Simulation summary

Calculations on Ni₄Ta₂O₉ (Pbcn) with r2SCAN+U yield a calculated Eg (direct) of 3.31 eV.
With r2SCAN+U, we obtain for LiCoFeF₆ (P321) a calculated Eg (direct) of 3.10 eV.
With r2SCAN, we obtain for Ba2B6O11 (Pc) a calculated Eg (direct) of 5.83 eV.
Calculations on BaHgTe₂ (Pnma) with HSE06 yield a calculated Eg (direct) of 1.50 eV.
With r2SCAN+U, we obtain for LiV₄O₄F (P2₁/m) a calculated Eg (direct) of 2.55 eV.
Calculations on SrI₂ (P6₃/m) with HSE06 yield a calculated Eg (direct) of 5.01 eV.
With r2SCAN+rVV10, we obtain for SrCdSe₂ (Pnma) (spin polarisation off) a calculated Eg (direct) of 1.71 eV.
Calculations on SrB4O7 (Pmn21) with HSE06 yield a calculated Eg (direct) of 9.59 eV.
With HSE06, we obtain for BeCN₂ (Pna2₁) a calculated Eg (direct) of 7.17 eV.
Calculations on MgVO₃ (Cmcm) with r2SCAN+U yield a calculated Eg (direct) of 2.53 eV.
With HSE06, we obtain for NaLiSc₂O₄ (Pmma) a calculated Eg (direct) of 5.52 eV.
With HSE06, we obtain for BaAlSbO (P6₃mc) a calculated Eg (direct) of 2.43 eV.